First-principles data

A sheet of MoSTe (Pmmn) (2 layers) was studied in sX-LDA, where its calculated Eg equals 1.3 eV.
Within r2SCAN, Li substituting for Ga (site 1 of 5) in ZnIn4Ga5 (P1) (1 in 15) is found to have an energy of substitution of -0.6 eV.
cubic NbMnCoGa (F4̄3m) was studied in PBEsol, where its DOS within ~0.2 eV of EF equals 0.271 states/eV per atom, its mean magnitude of the group velocity on the Fermi surface equals 1.716 10⁵ m/s, its Voigt–Reuss–Hill shear modulus equals 106.2 GPa, its modulus of elasticity (Hill average) equals 275.4 GPa, its c11 equals 352.3 GPa and its c12 equals 162.6 GPa.
The (101) surface of Ag2Cu3 (P4/nmm) (11.3 Å film) was studied in vdW-DF-cx, where its DOS within ~0.2 eV of EF equals 0.270 states/eV per atom.
beta-Ag₂CdI₄ (I4̄2m) was studied in HSE06, where its calculated Eg equals 2.9 eV.
tetragonal ordered CsKTe₀.₂₅Se₀.₇₅ (I4mm) was studied in PBEsol, where its ΔHf equals -1.1 eV atom⁻¹.
Neutral nitrogen at an interstitial site (Nᵢ) in tetragonal LaScGa₆ (P4/mmm) (vs. pure elements, 32 atoms/cell) was studied in HSE06 (remark: doubtful: it includes the strain energy of another functional's geometry), where its ΔEf equals 0.6 eV.
A (100)-oriented surface of orthorhombic BaCaGe (Pnma) (17.0 Å thick) was studied in r2SCAN, where its VBM depth below vacuum equals 3.7 eV.
Within PBEsol, a zinc-for-manganese substitution (Zn(Mn)) in tetragonal Rb₂NaMnF₆ (I4/mmm) (1-in-4 replacement) is found to have a total spin magnetic moment of the cell of 11 Bohr magnetons and a maximum local spin moment of 3.119 Bohr magnetons.
Within r2SCAN, CaCd3O2S2 (Pmm2) is found to have a ΔHf of -1.4 eV atom⁻¹.
Within HSE06, a silicon-for-arsenic substitution (Si(As)) (site 4 of 4) in rhombohedral AlB₃As₄ (R3m) (1-in-16 replacement) (remark: doubtful: it includes the strain energy of another functional's geometry) is found to have an energy of substitution of 0.4 eV.
Within r2SCAN, neutral hydrogen at an interstitial site (Hᵢ) in tetragonal Mg₁₂RhIn₃ (P4/mmm) (32 atoms/cell) is found to have a largest host-atom relaxation distance of 0.081 angstrom.